Crystal, Symmetry, Functional, Remark, Energy of mixing from Ca2Mn3O8 and Ca2Ti3O8 in the C2/m structure [meV/atom]
Ca2TiMn2O8, C2/m, PBE+U, doubtful: it includes the strain energy of another functional's geometry, 17.80